{"formula": "SrCo2(PO4)2", "sg": "P-1", "xc": "r²SCAN+U", "energy above the convex hull [meV per atom]": 0.0, "density [g/cm3]": 4.26}
{"formula": "C15H9F5N2O3", "sg": "P-1", "xc": "r²SCAN+rVV10", "calculated band gap [eV]": 2.70}
{"formula": "Ba3MnTi2O9", "sg": "P-3m1", "xc": "r²SCAN+U", "energy above the convex hull [meV per atom]": 43, "density [g/cm3]": 6.27}
{"formula": "ZnMn2Se4", "sg": "Fd-3m", "xc": "r²SCAN", "spectral reflectance R(λ) at 450 nm [%]": 26, "spectral reflectance R(λ) at 550 nm [%]": 21, "spectral reflectance R(λ) at 633 nm [%]": 25, "spectral reflectance R(λ) at 650 nm [%]": 24}
{"formula": "Y2CF", "sg": "P2/m", "xc": "r²SCAN", "number of electrons in occupied 4d states per Y atom": 1.7, "occupied Y 4d band centre relative to EF [eV]": -2.95, "number of electrons in occupied 2p states per C atom": 3.4, "occupied C 2p band centre relative to EF [eV]": -1.94, "number of electrons in occupied 2p states per F atom": 5.5, "occupied F 2p band centre relative to EF [eV]": -8.12}
{"formula": "Mg2CrTiN4", "sg": "P2/m", "xc": "r²SCAN", "Cr-3d N(EF) per eV per Cr atom": 0.54, "Ti-3d N(EF) per eV per Ti atom": 0.057, "N-2p N(EF) per eV per N atom": 0.16}
{"formula": "Mn2Cm3Sb3O14", "sg": "R-3m", "xc": "r²SCAN+U", "Vzz at the Sb nucleus [×10²¹ V/m²]": -14.4, "EFG asymmetry parameter η at the Sb site": 0.09, "unsigned quadrupole coupling constant (QCC) of Sb [MHz]": 189, "highest pure quadrupole resonance frequency of antimony [MHz]": 56.7}
{"formula": "In4PbBi3", "sg": "I4/mcm", "xc": "r²SCAN+rVV10", "interband ε2 at 0.5 eV": 151, "interband ε2 at 0.75 eV": 130, "interband ε2 at 1 eV": 103, "interband ε2 at 1.25 eV": 77, "interband ε2 at 1.5 eV": 59, "interband ε2 at 2 eV": 30}
{"formula": "NiRhCuIn", "sg": "F-43m", "xc": "r²SCAN", "average Bader charge of Ni [e]": -0.10, "average Bader charge of Rh [e]": -0.60, "average Bader charge of Cu [e]": 0.09, "average Bader charge of In [e]": 0.61}
{"formula": "Ta4NiSi", "sg": "I422", "xc": "r²SCAN", "interband ε2 at 3 eV": 17, "interband ε2 at 5 eV": 10}
{"formula": "AgGa2Al3", "sg": "C2/m", "xc": "r²SCAN", "resistivity × MFP, worst axis [×10⁻¹⁶ Ω m²]": 8.93}
{"formula": "Pd3P", "sg": "Pnma", "xc": "r²SCAN", "interband ε2 at 3 eV": 9.8, "interband ε2 at 5 eV": 6.0}
{"formula": "CaAu4Zn2", "sg": "I4/mmm", "xc": "r²SCAN", "unsigned quadrupole coupling constant (QCC) of Zn [MHz]": 0.518, "highest pure quadrupole resonance frequency of zinc [MHz]": 0.155}
{"formula": "BaPr2CoS5", "sg": "I4/mcm", "xc": "r²SCAN", "number of electrons in occupied 5p states per Ba atom": 6.0, "Ba 5p-band center vs. VBM (occupied states) [eV]": -12.63, "number of electrons in occupied 5d states per Pr atom": 1.8, "number of electrons in occupied 3d states per Co atom": 7.4, "Co 3d-band center vs. VBM (occupied states) [eV]": -2.41, "number of electrons in occupied 3p states per S atom": 4.9}
{"formula": "Li3MnRhO6", "sg": "C2", "xc": "r²SCAN+U", "mean Li Bader volume [Å³]": 3.0, "mean Mn Bader volume [Å³]": 6.5, "mean Rh Bader volume [Å³]": 10.2, "mean O Bader volume [Å³]": 13.1}
{"formula": "SrAc3Fe4O12", "sg": "Amm2", "xc": "HSE06", "magnitude of the largest Fe magnetic moment within atomic spheres [Bohr magnetons]": 3.85, "magnitude of the largest O magnetic moment within atomic spheres [Bohr magnetons]": 0.12}
{"formula": "Eu3Rh", "sg": "Pnma", "xc": "r²SCAN", "volume dependence of the magnetic moment, ∂ln m/∂ln V": 0.01, "bulk modulus B [GPa]": 30.1}
{"formula": "CaEuRh2Sn4", "sg": "Amm2", "case": "119Sn Mössbauer spectrum", "xc": "r²SCAN", "average Mössbauer isomer shift (IS) referenced to CaSnO3 or SnO2 [mm/s]": 1.86}
{"formula": "CeHg2In3Cl6", "sg": "C2/m", "xc": "r²SCAN+U", "calculated band gap [eV]": 0.00}
{"formula": "RbK3Tl4Cl8", "sg": "R-3m", "xc": "r²SCAN+rVV10 shifted to the HSE06 gap", "refractive index extrapolated to infinite wavelength": 1.80, "electronic contribution to the dielectric constant": 3.25, "n at 589 nm": 1.85, "long-wavelength birefringence": 0.007, "Δn at 589 nm": 0.008, "constringence": 26}
{"formula": "Rb2CeCu3F12", "sg": "Cm", "xc": "r²SCAN", "formation enthalpy [eV/atom]": -2.70}
{"formula": "HfZrPd2Au2In2", "sg": "P-4m2", "xc": "r²SCAN", "number of electrons in occupied 5d states per Hf atom": 3.0, "occupied Hf 5d band centre relative to EF [eV]": -2.95, "number of electrons in occupied 4d states per Zr atom": 3.0, "occupied Zr 4d band centre relative to EF [eV]": -2.59, "number of electrons in occupied 4d states per Pd atom": 9.3, "occupied Pd 4d band centre relative to EF [eV]": -3.29}
{"formula": "C22H38F6MnN8O4P", "sg": "P-1", "xc": "r²SCAN+rVV10", "saturation magnetic polarisation Js [T]": 0.067}
{"formula": "TiTeS", "sg": "P21/m", "xc": "r²SCAN+rVV10", "Vzz at the S nucleus [×10²¹ V/m²]": 1.26, "EFG asymmetry parameter η at the S site": 0.57, "unsigned quadrupole coupling constant (QCC) of S [MHz]": 2.12, "highest pure quadrupole resonance frequency of sulfur [MHz]": 1.11}